DFT results

Task: estimate the r²SCAN result for triclinic Rb₄O₁₅ (space group P1, #1).
Answer: average volume per atom 18.3 Å³ per atom

Task: estimate the r²SCAN+U result for monoclinic V₇O₁₅ (space group C2/m, #12).
Answer: formation enthalpy -2.35 eV atom⁻¹

Task: estimate the r²SCAN result for tetragonal Mn₂BaSi₂ (space group I4/mmm, #139).
Answer: largest local moment 3.83 Bohr magnetons, saturation magnetization 0.00 T, absolute spin polarisation at the Fermi level 0.0 % and energy gain of the FM state over the most stable alternative spin configuration -155 meV per magnetic atom

Q: What does r²SCAN+rVV10 give for BaSi3P2S4 (space group C2)?
A: The average volume per atom is 22.7 Å³ per atom.

Task: estimate the r²SCAN+rVV10 result for tetragonal VNbO₄ (space group I4₁/a, #88).
Answer: largest local moment 1.48 Bohr magnetons, saturation magnetization 0.35 T, absolute spin polarisation at the Fermi level 100 % and energy gain of the FM state over the most stable alternative spin configuration 5 meV per magnetic atom

Q: What does r²SCAN give for CsSrBi (space group P4/nmm)?
A: The average volume per atom is 50.6 Å³ per atom.

Q: What does r²SCAN+rVV10 give for Co2Mn3S4Br2 (space group P-4m2)?
A: The formation enthalpy is -0.87 eV atom⁻¹.

Q: What does GGA-PBE give for orthorhombic Sc₂YGdO₆ (space group Pmc2₁, #26)?
A: The formation enthalpy is -3.51 eV atom⁻¹.

Q: What does r²SCAN+rVV10 give for orthorhombic CuAgTl₂Te₂ (space group Pmc2₁, #26)?
A: The average volume per atom is 25.8 Å³ per atom.

Q: What does r²SCAN give for cubic Ag₆BaO₈ (space group Fm3̄m, #225)?
A: The D_calc is 5.83 g/cc, the cohesive energy is 3.28 eV atom⁻¹ and the D(EF) is 0.529 per eV per atom.

Q: What does r²SCAN+U+rVV10 give for monoclinic Fe₂LuO₄ (space group P2/m, #10)?
A: The D_calc is 6.82 g/cc and the formation energy ΔEcp relative to the most competing phases is 38 meV atom⁻¹.

Task: estimate the r²SCAN+rVV10 result for tetragonal TaAgNa₂Te₄ (space group P4̄2m, #111).
Answer: net magnetic moment μ 0.00 Bohr magnetons per atom

Q: What does r²SCAN+U give for monoclinic CrLi₃Cl₆ (space group C2/m, #12) (remark: the magnetic order is undecided)?
A: The largest local moment is 2.75 Bohr magnetons, the saturation magnetization is 0.17 T and the energy gain of the FM state over the most stable alternative spin configuration is 0.0 meV per magnetic atom.

Task: estimate the r²SCAN+rVV10 result for Sr2CuWO6 (space group I4/m).
Answer: D_calc 7.02 g/cc

Task: estimate the r²SCAN result for alpha-MgH₂ (space group P4₂/mnm, #136).
Answer: calculated E_gap 4.38 eV

Task: estimate the r²SCAN+rVV10 result for monoclinic AuNiRbS₂ (space group C2/m, #12).
Answer: calculated E_gap 1.12 eV

Q: What does r²SCAN give for LiLaSnP2 (space group C2/m)?
A: The average volume per atom is 25.6 Å³ per atom.

Q: What does GGA-PBEsol give for rhombohedral AlLaF₆ (space group R3̄m, #166)?
A: The calculated smallest direct band-gap energy Eg,dir is 5.12 eV.

Task: estimate the r²SCAN result for hexagonal Au₃Na₄ (space group P6/mmm, #191).
Answer: average volume per atom 21.7 Å³ per atom

Task: estimate the r²SCAN+U result for trigonal NbMnBr₆ (space group P3̄1m, #162) (remark: the magnetic order is undecided).
Answer: largest local moment 4.50 Bohr magnetons, saturation magnetization 0.18 T and energy gain of the FM state over the most stable alternative spin configuration 0.2 meV per magnetic atom

Task: estimate the r²SCAN+rVV10 result for Zn2(Se2)2·11H2O (space group P21).
Answer: D_calc 2.35 g/cc, formation energy ΔEcp relative to the most competing phases 36 meV atom⁻¹ and cohesive energy 3.44 eV atom⁻¹

Q: What does r²SCAN give for KMn3O6 (space group Ama2)?
A: The largest local moment is 3.17 Bohr magnetons, the saturation magnetization is 0.00 T and the energy gain of the FM state over the most stable alternative spin configuration is -44 meV per magnetic atom.

Q: What does r²SCAN+rVV10 give for rhombohedral Mg₂PCl (space group R3̄m, #166)?
A: The average volume per atom is 19.9 Å³ per atom.

Q: What does PBEsol+U+V (U and V by linear response) give for monoclinic CoFeO₅P (space group C2/c, #15) (element: Co)?
A: The energy gap at the PBEsol+U+V level is 2.85 eV.

Task: estimate the GGA-PBE result for monoclinic Cr₂Na₂O₇ (space group C2, #5).
Answer: calculated smallest direct band-gap energy Eg,dir 2.60 eV

Q: What does r²SCAN give for CsLuZn3Te5 (space group R3m)?
A: The average volume per atom is 32.5 Å³ per atom.

Q: What does r²SCAN+rVV10 give for Rh3Zn5 (space group Im-3m)?
A: The average volume per atom is 13.2 Å³ per atom.

Q: What does rev-vdW-DF2 give for matlockite-type BaIF?
A: The net magnetic moment μ is 0.00 Bohr magnetons per atom.

Q: What does HSEsol give for TlAlTe2 (space group I-42d)?
A: The net magnetic moment μ is 0.00 Bohr magnetons per atom.

When SnCdO3 (R-3) is measured, the band gap is 3.07 eV (ilmenite). When SnCdO3 (perovskite type, Pnma) is measured, the density is 7.615 g/cm³ (X-ray cell volume).
Q: What does r²SCANh give for ilmenite-type SnCdO₃?
A: The calculated smallest direct band-gap energy Eg,dir is 2.79 eV, the D_calc is 7.20 g/cc and the formation energy ΔEcp relative to the most competing phases is 0 meV atom⁻¹.

Task: estimate the r²SCAN result for orthorhombic V₂NpPoO₈ (space group Imm2, #44).
Answer: largest local moment 3.04 Bohr magnetons, saturation magnetization 0.34 T and energy gain of the FM state over the most stable alternative spin configuration 31 meV per magnetic atom

Q: What does HSE give for NaRa2IO6 (space group Fm-3m)?
A: The average volume per atom is 15.3 Å³ per atom.